First-principles data

When B27-TiB is calculated with r2SCAN-L, the net spin moment is 0.00 Bohr magnetons per atom.

When B19 TiPd is calculated with revTPSS, the net spin moment is 0.00 Bohr magnetons per atom.